DFT results

Within ωB97X-D3(BJ), gaseous YCl3(NHMe2)⁺ (doublet, in loosely held pieces, cation of: trichloro(dimethylamine)yttrium) is found to have a shortest Y-Cl distance of 2.391 Å and a Y-N distance of 4.003 Å.
gaseous YCl3⁺ (doublet, cation of: yttrium trichloride) was studied in ωB97X-D3(BJ), where its shortest Y-Cl distance (center to ligand) equals 2.345 Å, its longest Y-Cl distance (center to ligand) equals 2.497 Å, its smallest Cl-Y-Cl angle equals 64 degrees and its largest Cl-Y-Cl angle equals 116 degrees.